[PET-MAD-S 1.6 (machine-learned potential)] AuCu4 (I4/mmm): ΔEf = 0.0 eV atom⁻¹
[r²SCAN] ZrMoO4 (Cmmm), neutral Mo vacancy, 24-atom cell, from the pure elements: defect formation energy = 2.4 eV
[BEEF-vdW] Co7Nb2 (C2/m, no. 12): magnetization M = 0.7 μB per atom
[LDA] Ca3Ga4Al2 (C2/m), neutral Al-on-Ca antisite (13-fold site), 27-atom cell: DOS near EF (about ±0.4 eV) = 0.405 states/eV per atom